Calculated properties

Q: What does r²SCAN molecular dynamics give for one impact of a neutral 5 eV H atom on Si(100)-(2×1) with Br-saturated dimers (1 Br on each dimer Si) (incident along the normal, aimed at a point 0.1 Å from the highest Si atom, on a line that passes 0.77 Å from Br 2.1 Å above the top and 0.10 Å from Si at the top, slab at 0 K, depths below the host's highest atom, negative above it) (remark: the total energy wasn't well conserved; one trajectory, not a mean)?
A: The increase in potential energy at t = 13.3 fs is 0.31 eV, the increase in potential energy at t = 15.5 fs is 2.15 eV, the increase in potential energy at t = 16.2 fs is 4.04 eV, the increase in potential energy at t = 41.7 fs is 0.29 eV, the increase in potential energy at t = 74.4 fs is 0.53 eV and the increase in potential energy at t = 108.9 fs is 1.60 eV.

Q: What does PBE0-D3(BJ)//ωB97X-D3(BJ) give for the precomplex for the vapor-phase conversion of Al(CH$_3$)$_3$ and Si(NH$_2$)$_4$ into Al(NHSi(NH$_2$)$_3$)(CH$_3$)$_2$ and CH$_4$ (singlet; second reactant: a molecular model of an amino group; surface modeled: silicon nitride) (remark: not checked against measurements)?
A: The ΔH_298 with respect to the isolated reactants is -108.3 kJ/mol.

Q: What does LAK on r²SCAN geometries give for an O atom (bonded to 1 Ga and 2 Zn; 3.68 Å from the defect) at an O vacancy (charge 0; the missing O was bonded to 2 In and 2 Zn; nearest metals In at 1.8 Å, In at 2.2 Å, Zn at 2.5 Å and Zn at 2.6 Å) in amorphous InGaZnO4 of low density (5.24 g/cm³) (remark: such values missed their lab check; a learned potential made the glass)?
A: The C_Q(¹⁷O) is 4.77 MHz.

Task: estimate the transition-state theory on r²SCAN+rVV10 result for the reaction Si-O + HF → Si-F + H-O of one molecule with one Si-O bond in Si$_{32}$C$_{16}$O$_{48}$H$_{32}$ supercell representing OSG (SiCOH) with one CH$_2$ bridge per three oxygen bridges (attack at the Si of one SiO4 unit, 1.62 Å bond picked for low final-state energy, leaving O shared by 2 Si with a bridging angle of 162°) (remark: not checked against measurements; the glass is a bond-switching model; may be several orders of magnitude too high; no tunnelling or back reaction).
Answer: log₁₀ k (k in s⁻¹, from the reactant complex, 25 °C) -4.2 and log10 of the reaction rate per bond in s⁻¹ at 25 °C, in equilibrium with the gas at 1 bar -4.8

Q: What does RPBE//r²SCAN+rVV10 give for the reaction H(g) + Cl* → HCl(g) (abstraction by a radical) at a surface Si atom on chlorine-passivated silicon (001) 2×1 surface with one buried P atom just under the reaction site (A = 2.36 nm² per surface cell) (remark: not checked against measurements)?
A: The binding energy before reaction (negative if bound) is 0.09 eV, the E$_{rxn}$ (separated products vs. separated reactants) is -1.81 eV, the energy of reaction from isolated reactants to adsorbed products, before any product desorbs is -1.76 eV and the desorption energy E$_{des}$ (gaseous product) is -0.04 eV.

Task: estimate the HISS result for Ru on C's site in C (Fd-3m) (net spin 0 μB at charge 0 and 1 μB at charge -1) (remark: such values missed their lab check).
Answer: emission bandwidth at 0 K for electron capture by a center of charge 0 0.22 eV and emission linewidth at 0 K for hole capture by the -1 charge state 0.28 eV

Q: What does optB88-vdW on rev-vdW-DF2 geometries give for an ordered monolayer of the carboxylic acid C12H24O2 (R-COOH → RCOO* + ½ H2, R = undecyl) on bare Cu(100) (4.51 molecules per nm², 2 per cell) (remark: not checked against measurements)?
A: The reaction energy per molecule relative to the uncoated surface and gas-phase molecules (negative = favorable) is -2.25 eV.

Q: What does r²SCAN give for an O atom (bonded to 1 In, 1 Ga and 1 Zn; 2.95 Å from the defect) at interstitial H (charge -1; as H on metal; nearest metals Zn at 1.6 Å, In at 2.0 Å, Zn at 2.8 Å, Zn at 3.5 Å and Zn at 3.6 Å) in amorphous multicomponent oxide with In, Ga and Zn cations in a mole ratio of 2:1:2 (remark: such values missed their lab check; a learned potential made the glass; usually not the lowest form at this charge)?
A: The C_Q(¹⁷O) is 5.28 MHz and the EFG asymmetry parameter η is 0.50.